Simulation summary

## MgLi₂SiS₄ [Aem2, orthorhombic]
B3LYP results
theoretical band gap Eg: 1.3 eV

## Co₂TiSi₂ [I4/mmm, tetragonal], lattice parameters set to Co₂HfSi₂ values
HSE06 results
theoretical band gap Eg: 0.0 eV

## CsCrTe₂ [R3m, rhombohedral]
AK13 results
theoretical band gap Eg: 0.9 eV

## Li₂Ba₂BiSb [Imma, orthorhombic], +2% biaxial (001) strain at constant perpendicular cell length
evGW@r2SCAN results
theoretical band gap Eg: 1.0 eV

## TiMoCo6 [P4/mmm], P4/mmm order with 67% unlike pairs
r2SCAN results
theoretical band gap Eg: 0.0 eV

## Pb₂SnZnSe₄ [Pm, monoclinic]
r2SCAN results
theoretical band gap Eg: 1.3 eV

## C₄H₂N₂Te₄ [P2₁/c, monoclinic], under 4.5 GPa
HSE12s results
theoretical band gap Eg: 0.0 eV

## C₁₄H₁₂O₈S₄ [P1̄, triclinic]
HSE06+D3 results
theoretical band gap Eg: 1.7 eV